Computed values

Task: estimate the transition-state theory on rev-vdW-DF2//r2SCAN+rVV10 result for the reaction O-H* + RuO4 → O-RuO3(OH)* on a-TiO<sub>2</sub> slab with 4.1 surface OH per nm² (1.46 nm² cell, gas at 10 Pa) (remark: this method missed its lab check on sticking probabilities; one patch of a glass that a learned potential made; the product can fall back, so it assumes a further step that takes 1 s).
Answer: log10 of net reaction events per site per second at 150 °C, disregarding competing reactions -18.0, log10 of net reaction events per site per second at 250 °C, disregarding competing reactions -17.2, log10 of net reaction events per site per second at 350 °C, disregarding competing reactions -16.6 and log10 of net reaction events per site per second at 450 °C, disregarding competing reactions -16.2

Task: estimate the transition-state theory on ωB97M-V//r2SCAN+rVV10 result for the reaction C3H7O* → C3H6 + O* + H* at a full inhibitor layer of isopropanol (bound by iPrOH + OH* → C3H7O* + H2O; 5.0 per nm²) on a-HfO<sub>2</sub> slab with 6.7 surface OH per nm² (1.19 nm² cell) (remark: r2SCAN+rVV10 missed its lab check on layers' densities and losses; a lower path may exist; one patch of a glass that a learned potential made; the loss may only thin the layer; with estimated vibrations).
Answer: log10 of net reaction events per site per second at 150 °C, disregarding competing reactions -12.5, log10 of net reaction events per site per second at 250 °C, disregarding competing reactions -7.6, log10 of net reaction events per site per second at 350 °C, disregarding competing reactions -4.3 and log10 of net reaction events per site per second at 450 °C, disregarding competing reactions -1.8

Task: estimate the transition-state theory on rev-vdW-DF2//r2SCAN+rVV10 result for the reaction [C4H12NSi]* + Mo(NMe2)4 → NMe2* + [C4H12NSi]Mo(NMe2)3* (Mo(NMe2)4 = tetrakis(dimethylamido)molybdenum) at a full inhibitor layer of bis(dimethylamino)dimethylsilane (bound by SiMe2(NMe2)2 → SiC4H12N* + C2H6N*; 1.3 per nm²) on clean (110) facet of W (1.48 nm² cell, gas at 10 Pa) (remark: not checked against measurements; from a constrained structure, not a true saddle; the final products' energy is unknown; with estimated vibrations).
Answer: log10 of net reaction events per site per second at 150 °C, disregarding competing reactions -45.8, log10 of net reaction events per site per second at 250 °C, disregarding competing reactions -38.2 and log10 of net reaction events per site per second at 350 °C, disregarding competing reactions -33.1

Task: estimate the transition-state theory on rev-vdW-DF2//r2SCAN+rVV10 result for the reaction MoO2Cl2 → MoO2Cl* + Cl* at a full inhibitor layer of acetylacetone (enol) (bound by Hacac → C5H7O2* + ½ H2; 3.4 per nm²), less one molecule per cell, on bare TiN(100) (1.78 nm² cell, gas at 10 Pa) (remark: not checked against measurements; from a constrained structure, not a true saddle; its electronic state is in doubt; the adsorbed precursor is ionized, so this holds only at about one per cell; the rate leaves out the wait in a deeper state, so may be far too fast; the top may be a constrained point on the way into the layer; with estimated vibrations).
Answer: log10 of net reaction events per site per second at 250 °C, disregarding competing reactions 3.8, log10 of net reaction events per site per second at 400 °C, disregarding competing reactions 3.0 and log10 of net reaction events per site per second at 550 °C, disregarding competing reactions 2.2

Q: What does transition-state theory on optB88-vdW//r2SCAN+rVV10 give for the reaction [C4H8O]H* + Hf(NMe2)4 → [C4H8O]Hf(NMe2)3* + HNMe2 (Hf(NMe2)4 = tetrakis(dimethylamido)hafnium) at a full inhibitor layer of butanal (bound by butanal + H* → C4H9O*; 3.0 per nm²) on hydroxylated monoclinic ZrO<sub>2</sub>(-111) facet bearing 4.5 bridging OH groups per square nanometer (1.33 nm² cell, gas at 10 Pa) (remark: not checked against measurements; from a constrained structure, not a true saddle; the top may be a constrained point on the way into the layer; with estimated vibrations)?
A: The log10 of net reaction events per site per second at 150 °C, disregarding competing reactions is -5.7, the log10 of net reaction events per site per second at 250 °C, disregarding competing reactions is -6.0 and the log10 of net reaction events per site per second at 350 °C, disregarding competing reactions is -6.3.

Q: What does transition-state theory on r2SCAN+rVV10 give for the reaction HfCp(NMe2)3 → C11H22HfN3* + H* (by C-H scission; HfCp(NMe2)3 = (cyclopentadienyl)tris(dimethylamido)hafnium) at a full inhibitor layer of HCOOH (bound by HCOOH → CHO2* + ½ H2; 7.6 per nm²), less one molecule per cell, on clean (0001) facet of Ru (1.57 nm² cell, gas at 10 Pa) (remark: not checked against measurements; a product has no bond to the surface, and might desorb; an unconfirmed saddle; assumes that the H is carried off; the inhibitors move aside, over an unknown barrier; with estimated vibrations)?
A: The log10 of net reaction events per site per second at 150 °C, disregarding competing reactions is -4.2, the log10 of net reaction events per site per second at 250 °C, disregarding competing reactions is -4.8 and the log10 of net reaction events per site per second at 350 °C, disregarding competing reactions is -5.1.

Task: estimate the transition-state theory on HSE06-D3(BJ)//r2SCAN+rVV10 result for the reaction O-H* + Ru(tmm)(CO)3 → O-Ru(CO)3(tmm·H)* (Ru(tmm)(CO)3 = tricarbonyl(trimethylenemethane)ruthenium) at a full inhibitor layer of ethanol (bound by EtOH + OH* → C2H5O* + H2O; 5.4 per nm²), less one molecule per cell, on a-Al<sub>2</sub>O<sub>3</sub> slab with 7.2 surface OH per nm² (1.11 nm² cell, gas at 10 Pa) (remark: not checked against measurements; one patch of a glass that a learned potential made; the product can fall back, so it assumes a further step that takes 1 s; the slab has a lower form; with estimated vibrations).
Answer: log10 of net reaction events per site per second at 150 °C, disregarding competing reactions -36.4, log10 of net reaction events per site per second at 250 °C, disregarding competing reactions -32.1 and log10 of net reaction events per site per second at 350 °C, disregarding competing reactions -29.2

Q: What does transition-state theory on ωB97M-V//r2SCAN+rVV10 give for the reaction O-[C3H9Si]* + Hf(NO3)4 → O-Hf(NO3)3* + [C3H9Si]NO3 at a full inhibitor layer of (dimethylamino)trimethylsilane (bound by SiMe3(NMe2) + H* → SiC3H9* + C2H7N; 2.8 per nm²), less one molecule per cell, on a-SiO<sub>2</sub> slab with 4.1 surface OH per nm² (1.45 nm² cell, gas at 10 Pa) (remark: not checked against measurements; one patch of a glass that a learned potential made; the slab has a lower form; with estimated vibrations)?
A: The log10 of net reaction events per site per second at 150 °C, disregarding competing reactions is -13.4, the log10 of net reaction events per site per second at 250 °C, disregarding competing reactions is -11.5 and the log10 of net reaction events per site per second at 350 °C, disregarding competing reactions is -10.1.

Q: What does transition-state theory on r2SCAN+rVV10 give for the reaction [C2H3O2]* + Ru(tmm)(CO)3 → [C2H3O2]Ru(tmm)(CO)2* + CO (Ru(tmm)(CO)3 = tricarbonyl(trimethylenemethane)ruthenium) at a full inhibitor layer of acetic acid (bound by AcOH → C2H3O2* + ½ H2; 6.8 per nm²), less one molecule per cell, on bare Co(0001) (1.47 nm² cell, gas at 10 Pa) (remark: not checked against measurements; an upper limit; from a constrained structure, not a true saddle; the final products' energy is unknown; the true top may be higher; with estimated vibrations)?
A: The log10 of net reaction events per site per second at 150 °C, disregarding competing reactions is -17.6, the log10 of net reaction events per site per second at 250 °C, disregarding competing reactions is -14.6 and the log10 of net reaction events per site per second at 350 °C, disregarding competing reactions is -12.4.

Task: estimate the transition-state theory on rev-vdW-DF2//r2SCAN+rVV10 result for the reaction MoO2Br2 → MoO2Br2* (in which the surface's Si-N bond parts) on amorphous Si<sub>3</sub>N<sub>4</sub> with 4.3×10¹⁴ cm⁻² NH<sub>2</sub> and 4.3×10¹⁴ cm⁻² NH (1.16 nm² cell, gas at 10 Pa) (remark: this method missed its lab check on sticking probabilities; its edge-sharing tetrahedra may be unusually reactive; one patch of a glass that a learned potential made; the product can fall back, so it assumes a further step that takes 1 s; the slab has a lower form; with estimated vibrations).
Answer: log10 of net reaction events per site per second at 150 °C, disregarding competing reactions 0.2, log10 of net reaction events per site per second at 250 °C, disregarding competing reactions -1.2, log10 of net reaction events per site per second at 350 °C, disregarding competing reactions -3.2 and log10 of net reaction events per site per second at 450 °C, disregarding competing reactions -4.6

Task: estimate the transition-state theory on r2SCAN+rVV10 result for the reaction MoCl5 → MoCl4* + Cl* on clean (111) facet of Cu (0.88 nm² cell, gas at 10 Pa) (remark: this method missed its lab check on sticking probabilities; the product can fall back, so it assumes a further step that takes 1 s).
Answer: log10 of net reaction events per site per second at 150 °C, disregarding competing reactions 3.6, log10 of net reaction events per site per second at 250 °C, disregarding competing reactions 3.0, log10 of net reaction events per site per second at 350 °C, disregarding competing reactions 2.5 and log10 of net reaction events per site per second at 450 °C, disregarding competing reactions 2.1

Task: estimate the transition-state theory on ωB97M-V//r2SCAN+rVV10 result for the reaction [C4H9O3P]H* + MoO2Cl2 → [C4H9O3P]MoO2Cl* + HCl at a full inhibitor layer of butylphosphonic acid (bound by BuPO3H2 + OH* → PC4H10O3* + H2O; 3.4 per nm²) on amorphous MoO3 with 4.1 OH per nm² (a model of molybdenum's native oxide) (1.46 nm² cell, gas at 10 Pa) (remark: not checked against measurements; a chelated product may be lower; from a constrained structure, not a true saddle; one patch of a glass that a learned potential made; with estimated vibrations).
Answer: log10 of net reaction events per site per second at 250 °C, disregarding competing reactions 0.9, log10 of net reaction events per site per second at 400 °C, disregarding competing reactions 0.5 and log10 of net reaction events per site per second at 550 °C, disregarding competing reactions 0.2